- LiNiAl2 (Fm-3m): MACE-MPA-0 (machine-learned potential) lowest optical phonon frequency at Γ (imaginary shown as negative) 205.9 cm^-1
- BeSnAs2 (R3m, No. 160): PET-MAD-S 1.6 (machine-learned potential) lowest optical phonon frequency at Γ (imaginary shown as negative) 61.68 cm^-1